Simulation summary

CaNi₂B₂ (C2/c, no. 15)
functional: r²SCAN+rVV10
mean atomic volume: 12.0 Å³/atom

Nb₂Fe (P3̄m1, no. 164), P = 2.5 GPa
functional: r²SCAN
calculated band gap: 0.00 eV

MgAl₂HfO₆ (R3, no. 146)
functional: PBEsol
E_f: -3.11 eV atom⁻¹

NaAuTe (F4̄3m, no. 216)
functional: LDA
compression modulus: 59 GPa

NbMoAg2Al4 (P-4m2)
functional: HSE06
mean atomic volume: 16.0 Å³/atom

Mg₄LaAg (P4/mmm, no. 123)
functional: r²SCAN
remark: without LO-TO splitting
highest Γ-point phonon frequency: 250 cm^-1

Ti₂In (Cmcm, no. 63)
functional: MS-PBEl
density of electronic states g(E) within roughly 0.2 eV on either side of the Fermi level: 0.883 states/eV per atom

IrRhAgGa (F4̄3m, no. 216)
functional: optB86b-vdW
mean atomic volume: 14.7 Å³/atom